- GeAsSe glass (atomic ratio Ge:As:Se = 39:26:35): r2SCAN+rVV10 (remark: a learned potential made the glass) density 4.770 g/cm³, Young's modulus 33.2 GPa, mean coordination 3.05, mean bond length 2.460 Å, formation energy -0.0484 eV/atom
- GeAsTe glass (atomic ratio Ge:As:Te = 18:42:40): HSE06 hybrid DFT (remark: a learned potential made the glass) calculated gap without tail states 1.42 eV
- Sn22.8Al7.3Si4.5O65.5 glass: r2SCAN+rVV10 (remark: a learned potential made the glass) density 5.609 g/cm³, Young's modulus 127 GPa, mean coordination of the cations 5.48, mean bond length 1.982 Å, formation energy -2.14 eV/atom
- Hf–Al–Y–Si–O–N glass (16 at.% Hf, 11.6 at.% Al, 6.8 at.% Y, 5.6 at.% Si, 37.7 at.% O and 22.2 at.% N): r2SCAN with HSE06's shift (remark: a learned potential made the glass) calculated Tauc gap 3.88 eV, refractive index at 633 nm 2.111
- non-crystalline CoTaZr (atomic ratio Co:Ta:Zr = 71:20:9): r2SCAN meta-GGA (remark: a learned potential made the glass) density 10.86 g/cm³, mean coordination 12.3, mean bond length 2.652 Å, formation energy 0.0196 eV/atom
- La31.6Y8.4O60 glass: r2SCAN with HSE06's shift (remark: a learned potential made the glass) calculated Tauc gap 4.88 eV, refractive index at 633 nm 2.075
- non-crystalline 29.9In₂O₃·54.5SnO₂·15.6SiO₂: r2SCAN with HSE06's shift (remark: a learned potential made the glass) refractive index at 633 nm 2.010
- In25.3Zn18.3O56.3 glass: r2SCAN with HSE06's shift (remark: a learned potential made the glass) refractive index at 633 nm 2.162
- amorphous Zn48Mg30In12Ga10 oxide: r2SCAN with HSE06's shift (remark: a learned potential made the glass) refractive index at 633 nm 1.946
- Si27.8Al3.9Zn3.5O64.9 glass: r2SCAN meta-GGA (remark: a learned potential made the glass) static dielectric constant 4.73
- Hf12Nb9.7Y9.7Si2O66.7 glass: r2SCAN with HSE06's shift (remark: a learned potential made the glass) calculated Tauc gap 4.44 eV, refractive index at 633 nm 2.093
- SiN:H glass (50 at.% Si, 10 at.% N and 40 at.% H, density 1.798 g/cm³): r2SCAN+rVV10 (remark: a learned potential made the glass) Young's modulus 47.5 GPa, mean bond length 2.196 Å, formation energy -0.0371 eV/atom, pressure 0.35 GPa
- amorphous Hf66Al23Mg11 oxide: r2SCAN meta-GGA (remark: a learned potential made the glass) static dielectric constant 17.9
- Si–Ca–O–N glass (23.9 at.% Si, 16.6 at.% Ca, 49.3 at.% O and 10.1 at.% N): r2SCAN with HSE06's shift (remark: a learned potential made the glass) calculated Tauc gap 5.61 eV, refractive index at 633 nm 1.696
- Ga28Zn15.1O57 glass: r2SCAN with HSE06's shift (remark: a learned potential made the glass) refractive index at 633 nm 1.928
- Si–Al–O–N glass (23.2 at.% Si, 13.6 at.% Al, 55.6 at.% O and 7.6 at.% N): r2SCAN with HSE06's shift (remark: a learned potential made the glass) calculated Tauc gap 5.92 eV, refractive index at 633 nm 1.614